First-principles data

elementary step HCOOH* + F* ⟶ HCOO* + HF* on F-precovered Mo(110) at 7.1 F per nm², periodic surface cell of 1.12 square nanometres by optB88-vdW//rev-vdW-DF2 (remark: the same calculation in rev-vdW-DF2 missed its lab check on clean surfaces' barriers; the layer rearranges into a higher form than its reference, and a lower one may exist; an adsorbed state may be short-lived) => transition-state energy relative to the separately adsorbed products 0.06 eV
RuH2(PF3)4* dissociation into RuH2(PF3)3* and PF3* on Ru(0001) with 5.7 preadsorbed CO per nm², periodic surface cell of 1.59 square nanometres by optB88-vdW//rev-vdW-DF2 (remark: the same calculation in rev-vdW-DF2 missed its lab check on clean surfaces' barriers; further bonds break past the saddle) => transition-state energy relative to the separately adsorbed products 1.75 eV, energy of the activated complex relative to the reactant in the gas phase -1.72 eV